Computed values

According to r2SCAN meta-GGA, Pd$_\text{i}$ in W$_2$C in P$\bar{3}$1m, No. 162 (remark: not checked against measurements) has a solution energy (against bulk Pd) of 4.18 eV.